| formula | symmetry | case | method | density [g/cm³] | mean distance to the nearest neighbour [Å] | shortest distance from Te to its first shell of neighbours [Å] | longest distance from Te to its first shell of neighbours [Å] | strain normal to the (001) plane [%] | measured |
|---|---|---|---|---|---|---|---|---|---|
| ZnTe | F-43m | +2.4% biaxial strain in the (001) plane | GGA-PBE | 5.316 | 2.697 | 2.697 | 2.697 | -2.598 | unstrained ZnTe (F-43m): density 5.51 g/cm³ (300 K) |